DFT results

* 2H-tungsten(IV) telluride, 2D slab, layer count 3: revTPSS ionization potential 4.68 eV
* α-GeTe (space group R3m), (11-20) surface, 10.4 Å film: PBE ionization potential 4.67 eV
* 4H-PbI2 (space group P63mc), sheet, 1 layer: LDA ionization potential 6.29 eV
* (11-20)-oriented CuPt-ordered Ga0.5Al0.5As surface, 8.0-Å-thick slab: PBEsol ionization potential 5.21 eV
* (100)-oriented Al3Sb2P surface (space group I-4m2), 4.2-Å-thick slab: PBE ionization potential 4.98 eV
* WSSe (space group P-3m1), sheet, 3 layers: LDA (remark: doubtful) ionization potential 5.40 eV
* (100)-oriented ordered Mg0.5Zn0.5F2 surface (space group Cmmm), 16.8-Å-thick slab: PBE ionization potential 8.89 eV
* Al2In4Te3Se3, 2D slab: PBE+D3(BJ) (remark: doubtful) ionization potential 5.30 eV
* YNbO4 (space group P2/c), (001) surface, 7.9 Å film: PBE0@PBE ionization potential 8.78 eV
* CdI2-type stannic selenide, 2D slab, layer count 2: r²SCAN ionization potential 6.26 eV
* zirconium oxide sulfide (ZrOS) (space group P213), (001) facet, 11.5-Å-thick slab: PBE ionization potential 4.87 eV
* PtSSe (space group P21/m), 2D slab, 1-layer-thick film: r2SCAN+D3(BJ) ionization potential 6.17 eV
* BaCd2Sb2, film, in (10-11) orientation,, ≈7-Å-thick layer, indices in the ordered crystal's lattice basis: LDA ionization potential 3.96 eV
* W2MoS6 (space group Cm), sheet, 2 layers: PBEsol (remark: doubtful) ionization potential 5.16 eV
* lonsdaleite (C) (space group P63/mmc), (10-11) surface, 8.7 Å film, hydrogen-capped: HSE06@PBE ionization potential 3.85 eV
* MoWS4 (space group C2/m), sheet, 2 layers: PBE+D3(BJ) ionization potential 5.36 eV
* (11-20)-oriented Li2CdSnGe2 surface (space group R3m), 4.5-Å-thick slab: PBEsol ionization potential 3.79 eV
* (11-20)-oriented ordered Mg0.5Zn0.5O surface (space group R-3m), 9.1-Å-thick slab: PBE0@PBE ionization potential 6.66 eV
* (10-10)-oriented 2H-carborundum surface (space group P63mc), 13.3 Å thick hydrogen-passivated film: HSE06@PBE ionization potential 5.55 eV
* WCrO6 (space group P4/n), 2D slab, 1-layer-thick film: rev-vdW-DF2 ionization potential 8.72 eV
* (11-20)-oriented ordered PbS0.5Se0.5 surface (space group R-3m), 4.3-Å-thick slab: PBEsol ionization potential 4.88 eV
* SnPb2S3 (space group Immm), (001) surface, 12.4 Å film: PBEsol ionization potential 3.99 eV
* MoSeTe (space group P-3m1), 2D slab, layer count 2: rVV10 ionization potential 5.56 eV
* Ga2NAs (space group P3m1), (11-20) surface, 7.1 Å film: r²SCAN ionization potential 5.14 eV
* (010)-oriented K2Au2GeSe4 surface (space group Fddd), 14.0-Å-thick slab: r²SCAN ionization potential 5.40 eV
* lithium hydride (LiH) (space group Fm-3m), (110) facet, 9.8-Å-thick slab: HSE03 ionization potential 4.76 eV
* (100)-oriented HfSnO4 surface (space group Cmmm), 10.1-Å-thick slab: rSCAN ionization potential 7.60 eV
* thallium monoiodide (TlI), film, in (110) orientation,, with a thickness of about 15 Å: r²SCAN ionization potential 5.56 eV
* rock-salt RbH (space group Fm-3m), (110) surface, 16.8 Å film: HSE06@PBE ionization potential 3.89 eV
* ordered Sn0.5Ge0.5S (space group Pmc21), 2D slab, layer count 2: rev-vdW-DF2 (remark: doubtful) ionization potential 5.16 eV
* 3R-MoSSe, 2D slab, layer count 2: r2SCAN+rVV10 (remark: doubtful) ionization potential 5.96 eV
* aluminum orthoniobate (AlNbO4) (space group Cmmm), (010) facet, 12.9-Å-thick slab: LDA ionization potential 7.35 eV